First-principles data

r²SCAN run on monoclinic Hf3Ta4NbC8 [P2/m], substitutional B on the C site (B_C) (next to 3 Hf, 1 Nb and 2 Ta), 1 of 16 replaced finished: D(E) averaged from about 0.4 eV below to about 0.4 eV above EF = 0.252 states/eV per atom
r²SCAN run on orthorhombic In7AlP4As4 [Cmm2] finished: unit-cell edge length a = 8.399 Å, b-axis length = 8.421 Å, unit cell dimension c = 11.91 Å